| Compound | Symmetry | Theory | Computed energy gap [eV] |
|---|---|---|---|
| PdZn | C2/m, #12 | DFT-HSE06 | 0.00 |
| NaTlInNbTe4 | I222, #23 | DFT-HSE06 | 1.54 |